Simulation summary

otherwise H-saturated Si(110) surface, band of the symmetric stretch of H bonded to two Si (one mode per cell) at the reacting site after the step Si2H5* → SiH* + SiH4(g) (at two bonded surface atoms (Si-Si2H5 and Si-H)), 1.3 nm² cell by GGA-PBEsol (remark: the product may have lower forms) → harm. freq. 949 1/cm
monoclinic hafnium oxide, B interstitial, charge +3, C1 symmetry, local vibrational mode: the highest of 3 by PBEsol at r2SCAN's lattice (remark: its lab check passed, but had no case like this; the structure may be metastable in r2SCAN) → harm. freq. 1083 1/cm
hydroxylated (101) face of α-cristobalite SiO2 with 4.9 OH nm⁻² present as single silanols, loss peak (mostly the O-H stretch of weakly hydrogen-bonded OH bonded to Si; the lower in wavenumber of 2 such) in the infrared difference spectrum (after less before, reacting groups only, field normal to the surface, 20 cm-1 line width) of the step O-HfCl3* + N2H4 → O-HfCl2(NHNH2)* + HCl (earlier: HfCl4 binds at O-H and loses Cl as HCl), 1.6 nm² cell by r2SCAN+rVV10 (remark: such values missed their lab check in r2SCAN+rVV10; the product may have lower forms) → harm. freq. 3634 1/cm
gaseous YF2, name: yttrium difluoride by ωB97X-D3(BJ) → harmonic vibrational frequency of mode 1 of 3 (ascending order) 125 1/cm, harmonic vibrational frequency of mode 2 of 3 (ascending order) 594 1/cm, harmonic vibrational frequency of mode 3 of 3 (ascending order) 599 1/cm
alpha-alumina, complex of a C-on-Al substitution and a C-on-Al substitution, charge -4, C1 symmetry, local vibrational mode: the 3rd highest of 5, mainly a stretch of O-C by r²SCAN (remark: its lab check passed, but had no case like this) → harm. freq. 1126 1/cm, harmonic LVM frequency ω of the doubly ¹³C-labeled defect (both ¹²C replaced) 1102 1/cm, ¹⁸O-labelled mode wavenumber in the harmonic approximation (label replacing one ¹⁶O at 1.36 Å from the C of the defect) 1107 1/cm
β-phase Si3N4 (0001) surface with areal densities of 6.0 NH2/nm² and 6.0 NH/nm², band of the wag of CH2 bonded to C and N (mixed with the umbrella of CH3 bonded to C; 2 modes per cell) at the reacting site after the step N-H* + Hf(NEtMe)4 → N-Hf(NEtMe)3* + HNEtMe, 1.5 nm² cell by GGA-PBEsol (remark: such values missed their lab check in r2SCAN+rVV10; the product may have lower forms) → mean harmonic wavenumber weighted by IR intensity 1332 1/cm
diamond-cubic Ge (Fd-3m), O on Ge's site, at the measured lattice, charge 0, C2v symmetry, local vibrational mode: the highest of 2, an asymmetric Ge-O-Ge stretch by HSE → harmonic wavenumber for a supercell of 64 lattice sites with single-k-point sampling 617 1/cm
amorphous Si2N2O surface carrying 1.7 × 10¹⁴ NH2, 3.4 × 10¹⁴ OH and 3.4 × 10¹⁴ NH per cm², band of the O-H stretch of OH bonded to Si (the lower in wavenumber of 2 such; one mode per cell), 1.2 nm² cell by GGA-PBEsol (remark: such values missed their lab check in r2SCAN+rVV10; one small patch, and a learned potential made the glass) → harm. freq. 3457 1/cm
4H-silicon carbide, complex of the H interstitial and a Cl-on-C substitution, 4H polytype, charge 0, Cs symmetry, local vibrational mode: the highest of 3, mainly a stretch of Si-H by RPBE at r2SCAN's lattice → harm. freq. 2141 1/cm
monoclinic gallium oxide, complex of the H interstitial and a Hf-on-Ga substitution, charge 0, at a 6-fold site of Ga, Cs symmetry, local vibrational mode: the 2nd highest of 3 by r²SCAN → harm. freq. 1297 1/cm, harmonic wavenumber for a supercell of 80 lattice sites with single-k-point sampling 1307 1/cm, harmonic LVM frequency ω after D-for-H substitution at the defect 961 1/cm, ¹⁸O-labelled mode wavenumber in the harmonic approximation (label replacing one ¹⁶O at 2.26 Å from the H of the defect) 1293 1/cm
NH2/H-terminated AlN(10-10) (one NH2 on each surface Al, one H on each surface N), band of the bend of NH bonded to three Al (the 3rd highest in wavenumber of 4 such; one mode per cell) at the reacting site after the step N-H* + SiMe3(NMe2) → N-SiMe3* + HNMe2, 0.9 nm² cell by GGA-PBEsol (remark: the product may have lower forms) → harm. freq. 922 1/cm